Calculated properties

Crystal & Space group & Case & Method & Remark & Result \\
\hline
RuCo$_{2}$CuAl$_{4}$ & C2/m & nickel-on-cobalt substitution ($\mathrm{Ni_{Co}}$), substitution level 1/8 & PBEsol & - & DOS within ~0.4 eV of E$_{F}$ 0.416 states/eV per atom \\
B2 PdCu & Pm$\bar{3}$m & gallium-on-copper substitution ($\mathrm{Ga_{Cu}}$), x_Ga = 6.25% & PBEsol & - & DOS within ~0.4 eV of E$_{F}$ 0.742 states/eV per atom \\
ordered In$_{0.4}$Ga$_{0.6}$Sb & F222 & selenium-on-antimony substitution ($\mathrm{Se_{Sb}}$) (next to 4 In and 2 Sb), substitution level 1/15 & LDA & - & DOS within ~0.4 eV of E$_{F}$ 0.408 states/eV per atom \\
NbAl$_{5}$ & C2/c & zirconium-on-niobium substitution ($\mathrm{Zr_{Nb}}$), substitution level 1/6 & r2SCAN & - & DOS within ~0.4 eV of E$_{F}$ 0.353 states/eV per atom \\
Sc$_{4}$Pd$_{2}$CuGa & R$\bar{3}$m & neutral palladium-on-scandium antisite defect ($\mathrm{Pd_{Sc}}$) (8-fold site), 32-atom supercell & LDA & - & DOS within ~0.4 eV of E$_{F}$ 0.720 states/eV per atom \\
Ca$_{6}$ZnAl & C2/m & neutral zinc vacancy ($\mathrm{V_{Zn}}$), 32-atom supercell & HSE12s & - & DOS within ~0.4 eV of E$_{F}$ 0.713 states/eV per atom \\
CuMn2S4 & Fd-3m & N substituting for S, 6.25% N & r2SCAN & - & DOS within ~0.4 eV of E$_{F}$ 0.326 states/eV per atom; degree of spin polarisation around E$_{F}$ 78.54 %; total spin moment per cell 26.96 μB; maximum spin magnetic moment on a single atom 3.128 μB \\
Cu$_{3}$FeS$_{4}$ & I$\bar{4}$2m & bismuth-on-iron substitution ($\mathrm{Bi_{Fe}}$), substitution level 1/4 & PBEsol & - & DOS within ~0.4 eV of E$_{F}$ 0.599 states/eV per atom; degree of spin polarisation around E$_{F}$ 13.66 %; total spin moment per cell 8.183 μB; maximum spin magnetic moment on a single atom 2.671 μB \\
Sc$_{2}$In$_{2}$S & R$\bar{3}$m & - & r2SCAN & - & DOS within ~0.4 eV of E$_{F}$ 0.583 states/eV per atom \\
Hf$_{3}$TaS$_{2}$Se$_{6}$ & P2/m & - & LDA & - & DOS within ~0.4 eV of E$_{F}$ 0.309 states/eV per atom \\
Cu$_{2}$Ru$_{3}$O$_{8}$ & C2/m & - & PBEsol+SOC & - & DOS within ~0.4 eV of E$_{F}$ 0.625 states/eV per atom; maximum spin magnetic moment on a single atom 1.030 μB; maximum on-site orbital magnetic moment (absolute value) 0.053 μB \\
Ca$_{2}$MgPt$_{4}$Ge$_{3}$ & C222 & - & PBEsol & doubtful: the cells may differ in a second way, such as a distortion that only some of them made, so their differences needn't come from the stated change & DOS within ~0.4 eV of E$_{F}$ 0.511 states/eV per atom \\
ordered Sn$_{0.5}$Ge$_{0.4375}$Si$_{0.0625}$ & P1 & arsenic-on-tin substitution ($\mathrm{As_{Sn}}$) (site 3 of 8), substitution level 1/16 & r2SCAN & - & DOS within ~0.4 eV of E$_{F}$ 0.167 states/eV per atom \\
Au$_{4}$InSb & P2/c & neutral indium-on-gold antisite defect ($\mathrm{In_{Au}}$) (site 2 of 2), 24-atom supercell & AM05 & - & DOS within ~0.4 eV of E$_{F}$ 0.364 states/eV per atom \\
Zr3RhCu2Al3 & P-62m & Ga substituting for Al, 16.7% Ga & r2SCAN & - & DOS within ~0.4 eV of E$_{F}$ 0.682 states/eV per atom \\
Ca$_{2}$MgAg$_{4}$Al$_{3}$ & P$\bar{4}$m2 & gallium-on-magnesium substitution ($\mathrm{Ga_{Mg}}$), substitution level 1/4 & HSE06 & - & DOS within ~0.4 eV of E$_{F}$ 0.437 states/eV per atom \\
Zr$_{3}$Fe$_{2}$Cu & P4/mmm & - & LDA & doubtful: the average over energy may be far from the value at the Fermi level itself, and can even change the other way & DOS within ~0.4 eV of E$_{F}$ 0.879 states/eV per atom \\
A15 V$_{3}$Ge & Pm$\bar{3}$n & rhenium-on-germanium substitution ($\mathrm{Re_{Ge}}$), substitution level 1/8 & r2SCAN & - & DOS within ~0.4 eV of E$_{F}$ 1.060 states/eV per atom \\
V7Ir & I4/mmm & Mo substituting for V (site 2 of 3), 1 in 28 & r2SCAN & - & DOS within ~0.4 eV of E$_{F}$ 0.908 states/eV per atom \\
ordered Hf$_{0.5}$Zr$_{0.5}$Zn$_{2}$ & F$\bar{4}$3m & neutral zinc vacancy ($\mathrm{V_{Zn}}$), 24-atom supercell & PBEsol & - & DOS within ~0.4 eV of E$_{F}$ 0.967 states/eV per atom \\
Mg$_{2}$AgAuO$_{4}$ & Cmmm & - & WC & - & DOS within ~0.4 eV of E$_{F}$ 0.292 states/eV per atom \\
Nb$_{3}$WMo$_{2}$Co$_{7}$ & R3m & silver-on-molybdenum substitution ($\mathrm{Ag_{Mo}}$) (8-fold site), substitution level 1/8 & PBEsol & doubtful: the average over energy may be far from the value at the Fermi level itself, and can even change the other way & DOS within ~0.4 eV of E$_{F}$ 1.269 states/eV per atom \\
Zr3TaSe8 & R-3m & - & HSE06+D3(BJ) & - & DOS within ~0.4 eV of E$_{F}$ 0.265 states/eV per atom \\
TiPt$_{7}$ & C2/m & molybdenum-on-titanium substitution ($\mathrm{Mo_{Ti}}$), substitution level 1/4 & HISS & - & DOS within ~0.4 eV of E$_{F}$ 0.625 states/eV per atom \\